trigonal ordered SnS1.5Se0.5 in P3m1, constrained to the W2S3Se lattice by PBE+D3(BJ) (remark: doubtful) -> mean distance between the tin site and the 6 closest atoms 2.623 angstrom
TaNbSb2 in Imm2 by PBEsol (remark: without LO-TO splitting) -> highest-frequency Γ mode without LO–TO splitting 238 cm⁻¹
wurtzite AlSb in P6_3mc, strained +4.5% in shear between [1-100] and [0001] by PW91 -> calculated bandgap 0.93 eV; vs measured: unstrained AlSb (F-43m): band gap 1.65 eV (indirect)
orthorhombic ordered Hf0.75Zr0.25O2 in Amm2, biaxial ε_∥ = -1.5%, (010) plane by PBEsol -> strain-induced change in total energy 5.321 meV/atom, avg. in-plane stress (+ = tension) -5.067 GPa